- NaFeAs [#129], (100) facet, 5.8 Å thick layer: PET-OMat-S (machine-learned potential) surface energy 0.62 J/m2
- α-NaVO3 [#15], (001) facet, 8.4 Å thick layer: DFT (LDA) (remark: doubtful: it includes the strain energy of another functional's geometry) surface energy 0.54 J/m2
- Nb2C [#164], (10-10) facet, 8.1 Å thick layer: DFT-PBE surface energy 3.06 J/m2
- orthorhombic NiGe, (100) facet, 10.6 Å thick layer: WC (remark: doubtful: it includes the strain energy of another functional's geometry) surface energy 2.08 J/m2
- InBP2 [#160], (11-20) facet, 7.4 Å thick layer: revPBE+D3(BJ) (remark: doubtful: it includes the strain energy of another functional's geometry) surface energy 0.49 J/m2
- monoclinic GaAlO3, (100) facet, 5.9 Å thick layer: DFT-PBEsol surface energy 0.52 J/m2
- ScHfRu2 [#123], (110) facet, 6.8 Å thick layer: DFT-PBEsol (remark: doubtful: it includes the strain energy of another functional's geometry) surface energy 2.52 J/m2
- α-GeTe [#160], (11-20) facet, 10.6 Å thick layer: DFT-PBE surface energy 0.29 J/m2
- W2MoSi6 [#21], (001) facet, 13.2 Å thick layer: PET-OMAD-S+D3(BJ) (machine-learned potential) surface energy 2.81 J/m2
- Zr3Ru3VSi2 [#189], (10-10) facet, 11.5 Å thick layer: DFT-PBE surface energy 2.55 J/m2
- antifluorite K2O, (110) facet, 11.2 Å thick layer: DFT-PBE (remark: doubtful: it includes the strain energy of another functional's geometry) surface energy 0.30 J/m2
- MoP [#187], (11-20) facet, 9.6 Å thick layer: DFT-PBE (remark: doubtful: it includes the strain energy of another functional's geometry) surface energy 2.41 J/m2
- β-Hg [I4/mmm], (101) surface, 12.5 Å film: DFT-PBEsol surface energy 0.27 J/m2
- NaSn2As2 [#166], (11-20) facet, 8.1 Å thick layer: DFT-PBE surface energy 0.55 J/m2
- TiGeSi [#44], (010) facet, 7.0 Å thick layer: MACE-MPA-0 (machine-learned potential) (remark: doubtful) surface energy 1.50 J/m2
- Ru2Pt [#71], (001) facet, 16.3 Å thick layer: DFT-PBE (remark: doubtful: it includes the strain energy of another functional's geometry) surface energy 3.24 J/m2